{"compound": "Rb2LuGaCl6", "space_group": "R-3", "method": "GGA-PBEsol", "remark": "doubtful", "hole mass (harmonic mean over directions) [m_e]": 0.812}
{"compound": "TiSi3O8", "space_group": "Cmmm", "method": "r2SCAN-L", "volume [Å³/atom]": 8.5}
{"compound": "Hf2TiN", "space_group": "Immm", "method": "r²SCAN", "electron-phonon coupling constant λ": 0.320, "electrons' mean free path at 300 K [nm]": 6.268}
{"compound": "InAl2PAs2", "space_group": "I-4m2", "method": "GGA-PBEsol", "hole mass (harmonic mean over directions) [m_e]": 0.202, "shear modulus (Hill average) [GPa]": 35.71, "Young's modulus (Hill average) [GPa]": 91.73, "elastic constant C11 [GPa]": 127.3, "elastic constant C12 [GPa]": 32.35}
{"compound": "Sn2PdTeS4Se", "space_group": "P1", "method": "r2SCAN+D3(BJ)", "lowest optical phonon at the zone centre (negative if imaginary) [cm⁻¹]": 63.71}
{"compound": "Al4PAs3", "space_group": "P-4m2", "method": "DFT-LDA", "remark": "without LO-TO splitting", "highest zone-center phonon [cm-1]": 433}
{"compound": "CuAl3", "space_group": "Pm-3n", "method": "LAK", "calculated band gap [eV]": 0.00}
{"compound": "NbGa", "space_group": "Cmcm", "system": "under biaxial strain of -1% in the (010) plane", "method": "SevenNet-0 (machine-learned potential)", "remark": "without LO-TO splitting", "highest zone-center phonon [cm-1]": 278}
{"compound": "MgCdZnSe3", "space_group": "P3m1", "method": "GGA-PBEsol", "hole mass (harmonic mean over directions) [m_e]": 0.281, "shear modulus (Hill average) [GPa]": 17.92, "Young's modulus (Hill average) [GPa]": 48.34, "elastic constant C11 [GPa]": 81.80, "elastic constant C12 [GPa]": 40.53}
{"compound": "Mg6SeS5", "space_group": "P-62m", "method": "GGA-PBEsol", "lowest optical phonon at the zone centre (negative if imaginary) [cm⁻¹]": 133.4, "mean electronic relative permittivity": 5.755, "long-wavelength refractive index (mean over directions)": 2.399, "birefringence (extraordinary less ordinary index)": 0.007}
{"compound": "Cs2RbI3", "space_group": "P-3m1", "method": "MACE-MPA-0 (machine-learned potential)", "shear modulus (Hill average) [GPa]": 4.93, "Young's modulus (Hill average) [GPa]": 12.82, "elastic constant C11 [GPa]": 17.78, "elastic constant C12 [GPa]": 7.13, "elastic constant C13 [GPa]": 8.11, "elastic constant C33 [GPa]": 13.81}
{"compound": "WPt", "space_group": "Pmma", "method": "r²SCAN", "density [g/cm³]": 20.63, "mean distance to the nearest neighbour [Å]": 2.738, "lattice constant a [Å]": 4.486, "lattice constant b [Å]": 2.738, "lattice constant c [Å]": 4.966, "mean distance from the W site to its 12 nearest neighbours [Å]": 2.785}
{"compound": "LaPdInGa2", "space_group": "I-4m2", "method": "r²SCAN", "density of states within about 0.2 eV of the Fermi level [states/eV per atom]": 0.402}
{"compound": "YScCu2O2Te2", "space_group": "P4mm", "method": "TASK", "electron effective mass [m_e]": 1.29}
{"compound": "Sr4BrCl3I4", "space_group": "P1", "method": "rVV10", "highest zone-centre vibration of the computed cell [cm⁻¹]": 187.9, "hole mass (harmonic mean over directions) [m_e]": 1.007}
{"compound": "HgBe4Se2Te3", "space_group": "R3m", "method": "mBEEF", "remark": "doubtful", "electron effective mass [m_e]": 0.48}